Simulation summary

* oxygen vacancy with 2 incorporated hydrogen atoms near the interface of amorphous HfO₂ on amorphous InGaZn₄O₇, 1.0 angstroms inside the HfO₂ (amorphous) from interface 1: DFT (r2SCAN) (remark: one site in one model; one charge is only metastable; the passivant doesn't stay bonded at the defect; the defect moves or rebonds away from this site; a nearby site is lower; a lower state of another sort isn't counted; its depth differs with its charge; the same calculation in HSE06 missed its lab check) defect level (+4/+2) above EV of a-InGaZn₄O₇ 2.35 eV
* vacant O site with H and F introduced, near the interface of amorphous Al₂O₃ on amorphous InGaZn₄O₇, 0.2 angstroms inside the Al₂O₃ (amorphous) from interface 1: hybrid DFT (HSE06) (remark: one site in one model; a metastable level; this method missed its lab check) defect level (+1/0) above EV of a-InGaZn₄O₇ 0.93 eV